DFT results

When Ba2TiO4 (space group Cmcm, no. 63) is calculated with DFT-HSE06, the computed minimum direct band gap is 3.84 eV.
When BaBi2O4 (space group C2/m) is calculated with DFT-r2SCAN, the calculated density is 6.82 g/cm^3 and the cohesive energy E_c is 4.40 eV atom⁻¹.
When K2PbF6 (space group P31c, no. 159) is calculated with DFT-r2SCAN, the volume per atom is 17 Å^3/atom.
When Ca2Pd (space group Pnma, no. 62) (wavelength: 633, thickness: 10) is calculated with DFT-PBEsol, the lowest principal plasma energy is 2.88 eV, the optical reflectance for 633 nm light is 62 %, the negative of the ratio of the real to the imaginary part of the permittivity at 633 nm is 0.84, the CIE 1976 lightness (L*) is 80, the CIE a* is -3 and the yellowness (b*) is 19.
We ran r2SCAN+rVV10 on Rb2Ni3Se4 (space group Fmmm, no. 69) and found that its calculated density is 5.10 g/cm^3, its energy relative to competing phases is -47 meV/atom and its cohesive energy E_c is 3.77 eV atom⁻¹.
When alpha-BiI (space group C2/m) is calculated with r2SCAN+rVV10, the electron density-of-states effective mass is 0.45 m_e, the effective electron mass m_n* in the direction of lowest mass is 0.11 m_e, the largest principal value of the conduction-band effective mass tensor is 6.39 m_e, the CB to CB+1 separation ΔE at the CBM k-point is 0.13 eV, the hole DOS mass is 0.93 m_e and the hole effective mass in the lightest direction is 0.47 m_e.
When 2H-LiNbSe2 is calculated with r2SCAN+rVV10 with independent particles and HSE06's gap, the electronic contribution to the relative permittivity at the independent-particle level is 12.27, the polarization anisotropy of the absorption onset is 0.33 eV, the maximum theoretical power conversion efficiency (PCE) of a solar absorber layer 500 nm thick is 14.4 % and the optical absorption coefficient α at 589 nm is 22.47 per μm.
When Al4SiTe4 (space group I-4, no. 82) is calculated with DFT-PBE, the effective electron mass m_n* in the direction of lowest mass is 0.37 m_e, the largest principal value of the conduction-band effective mass tensor is 0.72 m_e, the electron density-of-states effective mass is 0.80 m_e, the CB to CB+1 separation ΔE at the CBM k-point is 0.51 eV, the minimum CB to CB+1 separation ΔE_min around the CBM is 0.14 eV and the hole effective mass in the lightest direction is 0.59 m_e.
When ScRh3B2 (space group Cm, no. 8) is calculated with DFT-r2SCAN, the volume per atom is 12 Å^3/atom.
When La3Sc (space group Pm-3m, no. 221) is calculated with DFT-PBEsol, the PBEsol orientation-averaged coefficient of linear thermal expansion α at room temperature in the full quasiharmonic approximation is 9.8 10⁻⁶/K and the PBEsol thermal expansion mode cancellation ratio −α_neg/α_pos at room temperature is 4 %.
We ran r2SCAN+rVV10 on ZrMoO2(PO4)2 (space group P4/n, no. 85) and found that its calculated density is 4.10 g/cm^3 and its cohesive energy E_c is 6.01 eV atom⁻¹.
When LaCuZnP2 (space group P3m1) is calculated with DFT-HSE06, the computed band gap is 0.5 eV.
When NdTaO4 (space group P2_1/c, no. 14) (temperature: 300) is calculated with Boltzmann equation in r2SCAN, the lattice thermal conductivity (κ_xx + κ_yy + κ_zz)/3 at room temperature in r2SCAN is 3.05 W/(m·K), the κ_lat along the lowest-conductivity axis (T = 300 K, BTE, r²SCAN) is 2.04 W/(m·K), the max/min LTC anisotropy at room temperature (DFT-r2SCAN + BTE) is 1.94, the mean fractional phonon linewidth ⟨Γ/ω⟩ at room temperature from r²SCAN is 2.7 % and the r2SCAN BTE coherent share of κ_lat at room temperature is 17 %.
When Na8Pd3As (space group R-3m, no. 166) is calculated with DFT-r2SCAN, the volume per atom is 24 Å^3/atom.
We ran DFT-r2SCAN on PaNiTl (space group F-43m, no. 216) and found that its volume per atom is 22 Å^3/atom.
When NaTa3O7 (space group I-4m2, no. 119) is calculated with r2SCAN+rVV10, the intermediate principal plasma energy normalized to the largest is 1.